DFT results

PBEsol gives Hf3Zn2In (P4/mmm) a density of states within about 0.2 eV of the Fermi level of 0.737 states/eV per atom.